Within RPBE, OsTm<sub>4</sub>NdTe<sub>4</sub> [Cm, no. 8] (compare: mixture) (remark: 4f moments left out) is found to have a largest atomic magnetic moment calculated with the RPBE functional of 0.02 Bohr magnetons.